DFT results

formula; symmetry; system; functional; remark; result
monoclinic zirconium oxide; -; chlorine substitutional on oxygen, charge 0, spin 1/2, on the O site with 3 Zr at a mean 2.09 Å, about C1 symmetry, nucleus: Zr with 6 O at 2.10 to 2.27 Å and 1 Cl at 2.44 Å, with the most spin; PBEsol on HSE06 geometries; not checked against measurements; quadrupole interaction constant eQV_zz/h for zirconium-91 -21.2 MHz
ordered Hf0.5Zr0.5O2; Pc, No. 7; copper substitutional on hafnium, polar orthorhombic phase, Hf and Zr in alternate (001) planes, charge -2, spin 1/2, about C1 symmetry, nucleus: Zr with 7 O at 2.02 to 2.37 Å, 3.62 Å from the atom with the most spin; HSE06 hybrid DFT; not checked against measurements; "quadrupole interaction constant eQV_zz/h for zirconium-91 26.4 MHz; η_EFG 0.07"